ZrSnS2TeSe, ultrathin sheet; PBE (remark: doubtful: it includes the strain energy of another functional's geometry); mixing enthalpy ΔH_mix with respect to ZrSnS2Se2 and ZrSnS2Te2 in the same 2D structure 5.692 meV/atom